First-principles data

Calculations on BrLuMoO$_{4}$ [P$\bar{1}$] with r²SCAN yield a Mo–O nearest-neighbor distance of 1.75 Å, a Lu–O nearest-neighbor distance of 2.20 Å and a Lu–Br nearest-neighbor distance of 2.83 Å. With r²SCAN+rVV10, we obtain for CH$_{4}$FMgNa$_{3}$O$_{7}$P$_{2}$ [P2$_{1}$/m] a H–O nearest-neighbor distance of 0.99 Å, a H–C nearest-neighbor distance of 1.09 Å, a P–O nearest-neighbor distance of 1.52 Å, a Mg–F nearest-neighbor distance of 1.93 Å, a Na–F nearest-neighbor distance of 2.17 Å and a Na–O nearest-neighbor distance of 2.26 Å. With r²SCAN+U, we obtain for CdCoF$_{6}$Li [C2/c] a Co–F nearest-neighbor distance of 1.90 Å, a Li–F nearest-neighbor distance of 1.98 Å and a Cd–F nearest-neighbor distance of 2.22 Å. With r²SCAN+rVV10, we obtain for C$_{26}$H$_{20}$N$_{2}$S$_{6}$ [P$\bar{1}$] a C–H nearest-neighbor distance of 1.08 Å, a C–C nearest-neighbor distance of 1.36 Å, a C–N nearest-neighbor distance of 1.36 Å and a C–S nearest-neighbor distance of 1.65 Å. Calculations on HgRu2O6 [P-31m] with r²SCAN yield a Ru–O nearest-neighbor distance of 1.94 Å and a Hg–O nearest-neighbor distance of 2.36 Å. Calculations on Fe$_{2}$Ge$_{4}$La$_{3}$Pd$_{2}$ [Immm] with r²SCAN yield a Fe–Ge nearest-neighbor distance of 2.47 Å, a Pd–Ge nearest-neighbor distance of 2.50 Å and a La–Ge nearest-neighbor distance of 3.25 Å. Calculations on AlCScY$_{2}$ [P4/mmm] with r²SCAN yield a Sc–C nearest-neighbor distance of 2.27 Å, an Y–C nearest-neighbor distance of 2.44 Å and an Y–Al nearest-neighbor distance of 3.33 Å. With r²SCAN, we obtain for Ag$_{2}$AlY$_{2}$ [Immm] an Ag–Al nearest-neighbor distance of 2.69 Å and an Y–Ag nearest-neighbor distance of 3.06 Å. Calculations on Ca$_{2}$Cs$_{3}$F$_{9}$Sr [P$\bar{3}$m1] with r²SCAN yield a Ca–F nearest-neighbor distance of 2.24 Å, a Sr–F nearest-neighbor distance of 2.39 Å and a Cs–F nearest-neighbor distance of 3.23 Å. Calculations on AgMnP2S6 [C2] with r²SCAN+rVV10 yield a P–S nearest-neighbor distance of 2.01 Å, a Mn–S nearest-neighbor distance of 2.41 Å and an Ag–S nearest-neighbor distance of 2.68 Å. Calculations on Ni$_{3}$Pt$_{4}$Ti [I4/mmm] with r²SCAN yield a Ni–Pt nearest-neighbor distance of 2.62 Å and a Ti–Pt nearest-neighbor distance of 2.66 Å. With r²SCAN+rVV10, we obtain for C$_{9}$H$_{6}$N$_{2}$O [P$\bar{1}$] a C–H nearest-neighbor distance of 1.08 Å, a C–N nearest-neighbor distance of 1.15 Å, a C–O nearest-neighbor distance of 1.36 Å and a C–C nearest-neighbor distance of 1.38 Å. With r²SCAN, we obtain for As$_{2}$CaNi [I$\bar{4}$m2] a Ni–As nearest-neighbor distance of 2.31 Å and a Ca–As nearest-neighbor distance of 3.10 Å. Calculations on AsLa$_{4}$S$_{2}$Sb [P2/m] with r²SCAN+rVV10 yield a La–S nearest-neighbor distance of 2.97 Å, a La–As nearest-neighbor distance of 3.06 Å and a La–Sb nearest-neighbor distance of 3.14 Å. Calculations on Ca$_{3}$PSb [P2$_{1}$/c] with r²SCAN+rVV10 yield a Ca–P nearest-neighbor distance of 2.79 Å and a Ca–Sb nearest-neighbor distance of 3.15 Å. Calculations on AlLiNa$_{2}$Sb$_{2}$ [Ibam] with r²SCAN+rVV10 yield an Al–Sb nearest-neighbor distance of 2.72 Å, a Li–Sb nearest-neighbor distance of 2.84 Å and a Na–Sb nearest-neighbor distance of 3.18 Å. With r²SCAN, we obtain for OSc$_{3}$Zn$_{3}$ [Fd$\bar{3}$m] a Sc–O nearest-neighbor distance of 2.24 Å and a Zn–Zn nearest-neighbor distance of 2.57 Å. With r²SCAN+U+rVV10, we obtain for Cl$_{6}$FeTlY [C2] a Fe–Cl nearest-neighbor distance of 2.49 Å, an Y–Cl nearest-neighbor distance of 2.63 Å and a Tl–Cl nearest-neighbor distance of 3.14 Å. Calculations on Ni$_{2}$SnY [Pmma] with r²SCAN yield a Ni–Ni nearest-neighbor distance of 2.52 Å, a Ni–Sn nearest-neighbor distance of 2.53 Å and an Y–Ni nearest-neighbor distance of 2.66 Å. With r²SCAN, we obtain for Cl$_{9}$Cu$_{2}$PdRb$_{3}$ [P$\bar{3}$m1] a Cu–Cl nearest-neighbor distance of 2.42 Å, a Pd–Cl nearest-neighbor distance of 2.45 Å and a Rb–Cl nearest-neighbor distance of 3.42 Å. Calculations on SmPtGe2 [Immm, orthorhombic] with r²SCAN yield a Ge–Ge nearest-neighbor distance of 2.41 Å, a Pt–Ge nearest-neighbor distance of 2.49 Å and a Sm–Ge nearest-neighbor distance of 3.03 Å. With r²SCAN+rVV10, we obtain for BiK$_{4}$Np$_{3}$S$_{8}$ [R$\bar{3}$m] a Np–S nearest-neighbor distance of 2.83 Å, a Bi–S nearest-neighbor distance of 2.85 Å and a K–S nearest-neighbor distance of 3.17 Å. Calculations on O$_{2}$Rb$_{2}$S$_{2}$U [C2/m] with r²SCAN+rVV10 yield a U–O nearest-neighbor distance of 1.83 Å, a U–S nearest-neighbor distance of 2.72 Å and a Rb–O nearest-neighbor distance of 2.85 Å. Calculations on MgTiO3 [P-1] with r²SCAN yield a Ti–O nearest-neighbor distance of 1.76 Å and a Mg–O nearest-neighbor distance of 1.96 Å.